Simulation summary

r2SCAN+U predicts that triclinic Ca2Cr3O8 [P-1, #2] has a ratio of bulk modulus to shear modulus of 2.42, a longitudinal sound velocity vL of 7.44 km s⁻¹, a vt of 3.84 km s⁻¹, an average elastic wave velocity vm of 4.30 km s⁻¹, a TD of 564 K and a lower limit of lattice thermal conductivity of 1.6 W/m·K.
r²SCAN predicts that CaZrO3 [P4mm] has a ratio of bulk modulus to shear modulus of 5.19, a longitudinal sound velocity vL of 6.04 km s⁻¹, a vt of 2.36 km s⁻¹, an average elastic wave velocity vm of 2.68 km s⁻¹, a TD of 330 K and a lower limit of lattice thermal conductivity of 1.0 W/m·K.
r²SCAN gives BaAu2P4 [Fddd] a ratio of bulk modulus to shear modulus of 2.91, a longitudinal sound velocity vL of 3.17 km s⁻¹, a vt of 1.54 km s⁻¹, an average elastic wave velocity vm of 1.73 km s⁻¹, a TD of 180 K and a lower limit of lattice thermal conductivity of 0.43 W/m·K.
r²SCAN predicts that orthorhombic Zr2Rh5Ir [Pbam, #55] (remark: metallic, and in good metals electrons carry most of the heat) has a ratio of bulk modulus to shear modulus of 1.87, a longitudinal sound velocity vL of 5.82 km s⁻¹, a vt of 3.25 km s⁻¹, an average elastic wave velocity vm of 3.61 km s⁻¹, a TD of 434 K and a lower limit of lattice thermal conductivity of 1.1 W/m·K.
r2SCAN+U predicts that triclinic Y4MgMn3O12 [P-1, #2] has a ratio of bulk modulus to shear modulus of 2.10, a longitudinal sound velocity vL of 7.27 km s⁻¹, a vt of 3.92 km s⁻¹, an average elastic wave velocity vm of 4.37 km s⁻¹, a TD of 584 K and a lower limit of lattice thermal conductivity of 1.7 W/m·K.
r²SCAN predicts that rhombohedral Ba4In3 [R-3, #148] (remark: metallic, and in good metals electrons carry most of the heat) has a ratio of bulk modulus to shear modulus of 2.41, a longitudinal sound velocity vL of 2.55 km s⁻¹, a vt of 1.32 km s⁻¹, an average elastic wave velocity vm of 1.47 km s⁻¹, a TD of 128 K and a lower limit of lattice thermal conductivity of 0.24 W/m·K.
r²SCAN predicts that orthorhombic SrCu3O4 [Cmmm, #65] has a ratio of bulk modulus to shear modulus of 2.13, a longitudinal sound velocity vL of 5.47 km s⁻¹, a vt of 2.94 km s⁻¹, an average elastic wave velocity vm of 3.28 km s⁻¹, a TD of 413 K and a lower limit of lattice thermal conductivity of 1.1 W/m·K.
r²SCAN gives tetragonal Zr4TaGa3 [I4/mcm, #140] (remark: metallic, and in good metals electrons carry most of the heat) a ratio of bulk modulus to shear modulus of 2.05, a longitudinal sound velocity vL of 5.06 km s⁻¹, a vt of 2.75 km s⁻¹, an average elastic wave velocity vm of 3.07 km s⁻¹, a TD of 340 K and a lower limit of lattice thermal conductivity of 0.82 W/m·K.
r²SCAN predicts that monoclinic V2O5 [C2/m, #12] has a ratio of bulk modulus to shear modulus of 1.84, a longitudinal sound velocity vL of 5.70 km s⁻¹, a vt of 3.20 km s⁻¹, an average elastic wave velocity vm of 3.56 km s⁻¹, a TD of 453 K and a lower limit of lattice thermal conductivity of 1.2 W/m·K.
r²SCAN predicts that orthorhombic La2Pd4Zn3 [Cmce, #64] (remark: metallic, and in good metals electrons carry most of the heat) has a ratio of bulk modulus to shear modulus of 3.30, a longitudinal sound velocity vL of 3.98 km s⁻¹, a vt of 1.85 km s⁻¹, an average elastic wave velocity vm of 2.08 km s⁻¹, a TD of 233 K and a lower limit of lattice thermal conductivity of 0.60 W/m·K.
r²SCAN predicts that Hf5S8 [R-3m] (remark: metallic, and in good metals electrons carry most of the heat) has a ratio of bulk modulus to shear modulus of 1.55, a longitudinal sound velocity vL of 4.62 km s⁻¹, a vt of 2.72 km s⁻¹, an average elastic wave velocity vm of 3.02 km s⁻¹, a TD of 329 K and a lower limit of lattice thermal conductivity of 0.75 W/m·K.
r2SCAN+rVV10 gives orthorhombic Ba7SbSe5 [Cmcm, #63] a ratio of bulk modulus to shear modulus of 1.84, a longitudinal sound velocity vL of 3.46 km s⁻¹, a vt of 1.94 km s⁻¹, an average elastic wave velocity vm of 2.16 km s⁻¹, a TD of 190 K and a lower limit of lattice thermal conductivity of 0.36 W/m·K.
r²SCAN predicts that monoclinic ZnRuO4 [P2/c, #13] has a ratio of bulk modulus to shear modulus of 2.62, a longitudinal sound velocity vL of 6.37 km s⁻¹, a vt of 3.20 km s⁻¹, an average elastic wave velocity vm of 3.59 km s⁻¹, a TD of 486 K and a lower limit of lattice thermal conductivity of 1.5 W/m·K.
r²SCAN gives rhombohedral Y3Pd2Al7 [R-3m, #166] (remark: metallic, and in good metals electrons carry most of the heat) a ratio of bulk modulus to shear modulus of 1.53, a longitudinal sound velocity vL of 6.17 km s⁻¹, a vt of 3.65 km s⁻¹, an average elastic wave velocity vm of 4.04 km s⁻¹, a TD of 453 K and a lower limit of lattice thermal conductivity of 1.1 W/m·K.
r²SCAN gives SmFe2Ge2 [I4/mmm] (remark: metallic, and in good metals electrons carry most of the heat) a ratio of bulk modulus to shear modulus of 1.93, a longitudinal sound velocity vL of 4.88 km s⁻¹, a vt of 2.70 km s⁻¹, an average elastic wave velocity vm of 3.01 km s⁻¹, a TD of 347 K and a lower limit of lattice thermal conductivity of 0.86 W/m·K.
r²SCAN predicts that CoNi2Ga4 [I4/mmm] (remark: metallic, and in good metals electrons carry most of the heat) has a ratio of bulk modulus to shear modulus of 2.31, a longitudinal sound velocity vL of 5.38 km s⁻¹, a vt of 2.82 km s⁻¹, an average elastic wave velocity vm of 3.15 km s⁻¹, a TD of 397 K and a lower limit of lattice thermal conductivity of 1.1 W/m·K.